DFT results

When a complex of Cu at an interstitial site and substitutional Al on the Hf site (Cuᵢ–Al_{Hf}) in baddeleyite-type hafnia (charge -1, spin 1/2, about C1 symmetry, nucleus: Cu with 2 O at 1.92 to 1.95 Å, 1 Al at 2.53 Å and 3 Hf at 2.60 to 2.84 Å, part of the defect and with the most spin) is calculated with r²SCAN on HSE06 geometries (remark: not checked against measurements; this charge is never the stable one), the quadrupole coupling eQVzz/h of ⁶³Cu is -44.5 MHz.